Simulation summary

BaNbSbO6 in Pc, monoclinic by r²SCAN → ΔHf -2.55 eV per atom
SnSbSF3 in P1, triclinic by r²SCAN → energy relative to competing phases 73 meV per atom
BiMgO(BO3) in Pnma, orthorhombic by r2SCAN+rVV10 → volume 12.3 Å³ per atom
Sr2ScTaO6 in P21/c by PBEsol → total magnetic moment per atom 0.00 μ_B/atom
CdGaAlTe4 in I-4, tetragonal by r2SCAN+rVV10 → largest principal effective mass of holes 0.63 m₀, vertical energy spacing from the valence band edge to the next band below 0.00 eV, smallest vertical gap to the next band up among states near the conduction band edge 0.89 eV, smallest energy separation to the next band among states near the valence band maximum 0.00 eV, energy of the lowest opposite-spin conduction state above the conduction band minimum 0.00 eV, depth of the highest opposite-spin valence state below the valence band maximum 0.00 eV
TaSeS in P63mc by r2SCAN, for the best-conducting or the mean polarisation → lowest plasmon energy ħω_p (highest-conductivity or averaged polarization) 21.62 eV
CsZnCl3 in Amm2, orthorhombic by r²SCAN → theoretical band-gap energy 4.30 eV
CsSrCl3 in P4/mbm, tetragonal by r2SCAN+rVV10 → total magnetic moment per atom 0.00 μ_B/atom
KLiO in P6_3/mmc, hexagonal by HSE06 → theoretical lowest direct bandgap 4.18 eV, mass per unit volume 2.50 g/cm^3, energy relative to competing phases 87 meV per atom
TlHCl2 in I4/mcm by r²SCAN → mass per unit volume 4.65 g/cm^3, energy relative to competing phases -12 meV per atom, cohesive energy per atom 2.65 eV per atom
Be2BC in R3m, rhombohedral by r²SCAN → mass per unit volume 2.22 g/cm^3, energy relative to competing phases 600 meV per atom, cohesive energy per atom 5.00 eV per atom, density of states at the Fermi level 0.14 per eV per atom
SbSBr in Pnma, orthorhombic by r2SCAN+rVV10 → mass per unit volume 4.83 g/cm^3, energy relative to competing phases -46 meV per atom, cohesive energy per atom 2.97 eV per atom [lab value: density 4.94 g/cm³ (298 K, X-ray)]
La3Sn2Ge3 in Cmcm, orthorhombic by r2SCAN+rVV10 → ΔHf -0.81 eV per atom
YAlSi in P-6m2 by r²SCAN → electrical resistivity due to phonon scattering at room temperature in the direction of highest conductivity, calculated with r²SCAN 25.99 μΩ·cm, maximum-to-minimum directional resistivity ratio from the r²SCAN functional 1.14, r2SCAN electron-phonon resistivity at 77 K in the Ziman approximation 3.51 μΩ·cm, r2SCAN relative temperature coefficient of the electron-phonon resistivity, d(ln ρ)/dT, at room temperature 0.39 % per K, electron transport lifetime τtr at room temperature (Drude model, r2SCAN) 40.8 fs, Drude plasma frequency calculated with r2SCAN 2.10 eV
cubic Cs2TiI6 by r2SCAN+rVV10 → volume 41.4 Å³ per atom
SnO in Iba2, start: r²SCAN by G₀W₀@r2SCAN → smallest vertical quasi-particle gap at the G₀W₀ level with an r²SCAN reference 3.39 eV, r2SCAN-based G0W0 direct–fundamental gap difference 0.94 eV [lab value: SnO (P4/nmm): smallest direct gap 2.5 eV]
MgTiCl6 in R3 by r2SCAN+rVV10 → volume 23.6 Å³ per atom
Ag2MnHfSe4 in Pm, monoclinic by r2SCAN+rVV10 → volume 22.6 Å³ per atom
NaAlTe2 in Pna2_1, orthorhombic by r²SCAN → volume 34.4 Å³ per atom
PdAg3 in Pm-3m, cubic by linear response in PBEsol → electron-phonon mass enhancement parameter λ 0.10
Zr5Sn3 in P6_3/mcm, hexagonal by r2SCAN+rVV10 → mass per unit volume 7.47 g/cm^3, energy relative to competing phases -29 meV per atom, cohesive energy per atom 5.71 eV per atom, density of states at the Fermi level 0.48 per eV per atom
AgInGeSe4 in I-4, tetragonal by r²SCAN → ΔHf -0.45 eV per atom
SnCl4 in P-43m by HSE06 → theoretical lowest direct bandgap 4.11 eV
SnSe2 in Pmc2_1, orthorhombic, temperature: 300, bands: hse06, carriers: electrons, doping: 19 by AMSET (r2SCAN's bands fitted to HSE06's, with spin-orbit coupling) → polar optical phonon (POP) fraction of intrinsic electron scattering at room temperature 98 %, intrinsic electron–polar-phonon scattering rate at room temperature 59.9 per ps, n-type electrical conductivity from AMSET at a carrier density of 10¹⁹ cm⁻³ and T = 300 K 446 S/cm, n-type Seebeck coefficient S (10¹⁹ cm⁻³, 300 K, AMSET) -111 μV K⁻¹
PdZr3S6 in P31m, trigonal by r²SCAN → ΔHf -1.62 eV per atom
TiWMoC3 in R3m, rhombohedral by PBEsol → lowest principal resistivity ρ_min at room temperature (phonon scattering only) 24.92 μΩ·cm, ratio of the resistivity along the least conductive direction to that along the most conductive 3.02, resistivity of a square wire of width 8 nm at room temperature 62.3 μΩ·cm
UW4C4 in P4/m, tetragonal by r²SCAN → mass per unit volume 15.35 g/cm^3, energy relative to competing phases 79 meV per atom, cohesive energy per atom 7.70 eV per atom, density of states at the Fermi level 0.47 per eV per atom
YC in C2/m by r²SCAN → mass per unit volume 5.08 g/cm^3, energy relative to competing phases 101 meV per atom, cohesive energy per atom 6.22 eV per atom, density of states at the Fermi level 0.26 per eV per atom
Rb2Li2HfSe4 in P4_2/mcm, tetragonal by r²SCAN → total magnetic moment per atom 0.00 μ_B/atom
InRhSe2Cl2 in P2_1/m, monoclinic by r2SCAN+rVV10 → electron DOS mass 2.75 m₀, minimum directional electron effective mass 0.51 m₀, electron effective mass in the heaviest direction 5.30 m₀, energy of the next band above the CBM at the same k-point, relative to the CBM 0.47 eV, DOS effective mass md* for holes 1.23 m₀, smallest principal effective mass of holes 0.18 m₀
Zr2Ta5In in P4/mmm, tetragonal by linear response in PBEsol → electron-phonon mass enhancement parameter λ 1.01
β-TeO2 by HSE06, of the electrons alone, at long wavelengths → optical anisotropy Δn 0.292, optical refractive index 1.992 [lab value: size of the birefringence 0.35 (tellurite, single crystal, at 671 nm), refractive index 2.18 (tellurite, orthorhombic, at 671 nm)]